the gas-phase dissociative ionization e⁻ + InMe3(CO) → InMe3 + CO⁺ + 2 e⁻ was studied in r²SCAN-D4//ωB97X-D3(BJ) (remark: not checked against measurements), where its thermochemical threshold at 0 K equals 14.03 eV.
the gas-phase dissociative electron attachment e⁻ + MoCl2(NCMe) → MoCl(NCMe)⁻ + Cl (NCMe: acetonitrile) was studied in CCSD(T)//ωB97X-D3(BJ) (remark: not checked against measurements; some of this molecule's thresholds have a large triples correction), where its thermochemical threshold at 0 K equals 3.45 eV.